First-principles data

At the LAK on r2SCAN geometries level, a Ga atom (bonded to 4 O; 3.99 Å from the defect) at interstitial H (charge -1; as H on metal; nearest metals Zn at 1.6 Å, Zn at 1.7 Å, Ga at 3.7 Å, In at 3.8 Å and Zn at 3.9 Å) in underdense amorphous InGaZnO₄ of density 4.75 g/cm³ (remark: such values missed their lab check; a learned potential made the glass; usually not the lowest form at this charge; includes a lasting rearrangement of the glass) shows a ⁷¹Ga NMR quadrupolar coupling parameter C_Q of 30.4 MHz.